Formula & Symmetry & Case & Theory & Remark & Result \\
\hline
amorphous InZnO_x (In/Zn = 1/3) & - & Zn atom (neighbours O at 1.91, 2.00, 2.07 and 2.41 Å; H at 1.65 Å; nearest metal Zn at 2.86 Å; 1.65 Å from the defect) at an O vacancy holding one H (charge -1; as H on metal; the missing O was bonded to 4 Zn; nearest metals Zn at 1.3 Å, Zn at 1.7 Å, Zn at 1.7 Å, Zn at 2.8 Å and In at 3.3 Å) & LAK on r²SCAN geometries & such values missed their lab check; a learned potential made the glass; it may ionize in a larger cell; metals trap two of the electrons, and in HSE06 such forms are almost never as stable as charge +1; includes a lasting rearrangement of the glass & ⁶⁷Zn quadrupolar coupling constant C_Q 18.6 MHz; EFG asymmetry parameter η 0.60 \\
amorphous InGaZnO4 generated with a cooling rate of 270 K/ps & - & O atom (bonded to 3 In and 2 Zn at 2.14 to 2.36 Å), no defects, quench #7 & HSE06 on r²SCAN geometries & such values missed their lab check; a learned potential made the glass & ¹⁷O quadrupole coupling C_Q (eQV_zz/h) 2.02 MHz \\
diamond cubic Si & Fd-3m & Tl on a lattice site, charge 0, spin 1/2, about C3v symmetry, nucleus: Si with 4 Si at 2.35 to 2.36 Å, 7.89 Å from the atom with the most spin, mean of 3 alike & DD-PBE0 on HSE06 geometries & probably depends on the cell's size & local spin population from Voronoi analysis 0.010 electrons \\
8-formula-unit SrTiO3 perovskite supercell with 4 Hf substituted for Ti & - & one quasi-random cell, stress-free, space group Cc & HSE06 on r²SCAN+rVV10 geometries & not checked against measurements & calculated VBM–CBM gap 4.1 eV \\
β-Si3N4 & - & Ta replacing Si, spin-polarized, total moment 1 μB at charge state 0 and 0 μB at charge state -1 & HSE06 + one-dimensional multiphonon theory & the spin is unsure; a lower electronic state was found; depends on where the coupling is taken; such values missed their lab check badly, and real capture can be far faster & direct MPE electron capture cross section at room temperature (initial charge 0) 1e-14 cm²; direct MPE electron capture cross section at 150 K (initial charge 0) 1.1e-14 cm²; direct MPE electron capture cross section at 450 K (initial charge 0) 1.1e-14 cm²; Cn (300 K, direct multiphonon capture, defect charge q = 0 before capture) 1.4e-07 cm³/s; Ea of the electron capture cross section around 300 K, defect initially in charge state 0 0.00 eV \\
gas-phase dissociation RuCpEt(CO)2 → RuCp(CO)2 + C2H5 & - & - & r²SCAN-D4//ωB97X-D3(BJ) & not checked against measurements & D_0 2.04 eV \\
pristine NiSi(010) in the Pnma setting with b as the smallest lattice parameter & - & Cl atom (bonded to Si of the surface) of reacted MoCl5 (split into Cl4Mo (on Ni and Si) and Cl (on Si)), areal coverage of 0.89 per square nanometer & RPBE ΔSCF on r²SCAN+rVV10 geometries & not checked against measurements; the thin slab distorts; the surface is metastable, as it has a lower form; other products may be lower & Cl 2p3/2 binding energy plus the adsorbate-free surface's work function minus the 2p3/2 binding energy of Cl bonded to H in gaseous HCl -4.39 eV \\
organosilicate glass (SiCOH) with two methyl groups to three Si (modelled as Si27C18O45H54) & - & one CO2 molecule, at one cell's bottleneck, centred 1.95 Å from the nearest atom of the undisturbed glass, closest contact O to H 2.27 Å, at the transition state & r²SCAN+rVV10 & the glass is a bond-switching model & ω_harm of the guest (7th highest mode, fixed host) 90 cm⁻¹; ω_harm of the guest (8th highest mode, fixed host) 60 cm⁻¹ \\
V_O containing one H in a-In2O3 & - & site mean & DFT-r2SCAN & a learned potential made the glass; not checked against measurements; in r2SCAN it would probably ionise first at some sites & min. single-hop energy barrier for hydroxyl formation from H bound to metal, charge state +1 1.18 eV \\
the reaction CHCHC* → CCHC* + H* on Al-terminated Al3Ta(110) & - & - & rev-vdW-DF2 & not checked against measurements & reaction energy at infinite separation of the adsorbed species 0.71 eV \\
ligand substitution in aqueous medium ([TaO(OH)3(H2O)2] + C2H5NO2 ⇄ [TaO(C2H4NO2)(OH)2(H2O)] + 2 H2O) & - & ligand, in any protonation state: glycinate & DLPNO-CCSD(T)/CBS//B3LYP-D4 plus ωB97M-V/SMD solvation with no outer waters & not checked against measurements, and ωB97M-V/SMD's mean absolute error on binding constants is 8.1 log units & log10 equilibrium constant (25 °C) 7.1 \\
Ag & Fm-3m & platinum on the silver sublattice at the γus configuration for (111) slip by 1/6[11-2] & DFT-r2SCAN & - & Bader charge of Pt at the site nearest the fault plane -0.53 e; distance between platinum and its closest atom, for Pt on the site nearest the fault plane 2.816 Å; Q_Bader(Pt), far from the fault -0.53 e; Pt nearest-neighbour distance far from the fault plane 2.88 Å; ΔV_rel at a site remote from the fault plane -3.0 Å3 \\
hydrogen interstitial (H_i) in amorphous In-Ga oxide with In:Ga = 3:1 & - & site mean & HSE06 (relaxed in HSE06) + transition-state theory with r²SCAN prefactors & a learned potential made the glass; not checked against measurements; in r2SCAN it would probably ionise first at some sites & log10 rate constant (s⁻¹) at 100 °C for M–H → M′–H transfer over the lowest barrier, q = -1 3.1; log10 rate constant (s⁻¹) at 250 °C for M–H → M′–H transfer over the lowest barrier, q = -1 5.9; log10 rate constant (s⁻¹) at 400 °C for M–H → M′–H transfer over the lowest barrier, q = -1 7.4 \\
tetragonal (P42/nmc) ZrO2 with Si on 12.5% of the cation sites, the dopants occupying adjacent cation planes in turn, normal to the b axis of the polar phase & - & Zr28Si4O64 periodic cell, no epitaxial constraint, relaxed lattice & DFT-r2SCAN & the same calculation in r2SCAN+rVV10 missed its lab check & εr^S (static, mean) 31.0; lowest principal static κ at fixed strain 22.8; intermediate principal static dielectric constant (strain-clamped) 33.9; highest principal static relative permittivity at constant strain 36.3 \\
cuprite (Cu2O) & - & Sn replacing Cu, dopant-favourable growth limit, (Δμ_Sn, Δμ_Cu) = (-2.47, 0) eV with respect to the elements & r²SCAN with HSE06 band edges & not converged with the cell's size; not checked against measurements & ΔEf(q = +1) with the Fermi energy at the VBM 1.95 eV; ΔEf(q = 0) with the Fermi energy at the VBM 3.44 eV; ΔEf(q = -1) with the Fermi energy at the VBM 5.37 eV; E_form (EF at midgap) 2.97 eV \\
amorphous multicomponent oxide with In, Ga and Zn cations in a mole ratio of 4:2:3 & - & O atom (bonded to 2 In, 1 Ga and 1 Zn; 3.52 Å from the defect) at an O vacancy (charge 0; the missing O was bonded to 2 In, 1 Ga and 1 Zn; nearest metals In at 1.7 Å, Zn at 1.9 Å, In at 2.5 Å, Ga at 2.6 Å and Zn at 3.5 Å) & HSE06 on r²SCAN geometries & such values missed their lab check; a learned potential made the glass; it may ionize in a larger cell & ¹⁷O quadrupole coupling C_Q (eQV_zz/h) -1.42 MHz \\
bare Ru(0001) & - & Mo atom (in Cl3Mo; bonded to 3 Cl, and to 3 Ru of the surface) of the adsorbed product of the step MoCl4* → MoCl3* + Cl* (earlier: MoCl5 dissociates at its bond to Cl), coverage 0.99 per nm² & RPBE ΔSCF on r²SCAN+rVV10 geometries & its lab check passed, but had no case like this; its calibration, in a metal, may not carry over; the product may have lower forms; less sure for a transition metal in a compound & binding energy of the Mo 3d5/2 photoemission line (zero at the Fermi level, calibrated using one measured line) 228.17 eV \\
gas-phase dissociative ionization e⁻ + RhCp(CO)(py) → RhCp(CO)⁺ + pyridine + 2 e⁻ & - & py: pyridine & PBE0-D3(BJ)//ωB97X-D3(BJ) & not checked against measurements & thermochemical reaction threshold ΔE(0 K) 8.28 eV \\
O at an interstitial site in amorphous In-Ga-Zn oxide (In:Ga:Zn = 3:2:1 at. ratio) & - & incorporated as peroxide when the defect charge is 0, one O forming bonds of 2.10 and 2.12 Å to In, the other of 2.18 Å to Zn and 2.21 Å to In & DD-PBE0 & a learned potential made the glass; not checked against measurements, and a related check on crystals missed; one site in one model & (0/-2) transition level below the conduction band 1.19 eV; (0/-2) transition level above the valence band 1.85 eV \\
amorphous SiO2 surface at a coverage of 4.1 OH per nm² & - & C atom (bonded to 3 H and N; one of 2 alike) of intact adsorbed 1,3-dimethylimidazol-2-ylidene, areal coverage of 0.69 per square nanometer & r²SCAN+rVV10 & one small patch, and a learned potential made the glass; the surface is metastable, as it has a lower form; at best metastable, as a reacted form is lower & bond distance R(C–H) 1.09 Å; bond distance R(C–N) 1.46 Å; height above the topmost non-hydrogen atom of the adsorbate-free surface 0.3 Å \\
N on O's site in amorphous In-Ga oxide (In:Ga = 1:1) & - & at an O site originally bonded to Ga at 1.88 Å, Ga at 1.90 Å, In at 2.18 Å, Fermi level at the conduction band minimum, against ½N2 and ½O2 & DFT-HSE06 & a learned potential made the glass; not checked against measurements, and a related check on crystals missed; a single hole may be bound too weakly; one site in one model; may include the glass's own relaxation & ΔEf (charge 0) 4.59 eV \\
amorphous multicomponent oxide with In, Ga and Zn cations in a mole ratio of 3:1:2 & - & Zn atom (neighbours O at 1.95, 1.95, 1.98 and 2.10 Å; nearest metal Ga at 2.98 Å), no defects, quench #3 & LAK ΔSCF on r²SCAN geometries & not checked against measurements; a learned potential made the glass & ΔBE(Zn 2p) relative to the Zn mean in the defect-free film -0.07 eV \\
InSb & F-43m & Bi substituting for Sb at an intrinsic stacking fault (ISF) on (111), q = 0 & r²SCAN (VASP) & - & ΔV_rel at a site remote from the fault plane 5.4 Å3 \\
the reaction Ni(CH2CHCH2)* → Ni(CH2CHCH)* + H* on Si-terminated NiSi2(111) & - & - & harmonic transition-state theory on optB88-vdW//rev-vdW-DF2 & the same calculation in rev-vdW-DF2 missed its lab check on barriers; the barrier may be too low, as DFT didn't follow the whole path & base-10 logarithm of the forward reaction rate constant in s⁻¹ at 200 °C -5.8; base-10 logarithm of the forward reaction rate constant in s⁻¹ at 300 °C -2.5; base-10 logarithm of the forward reaction rate constant in s⁻¹ at 400 °C -0.2; log10 of the site-normalized backward rate constant in s⁻¹ at unit coverages, 300 °C 4.6 \\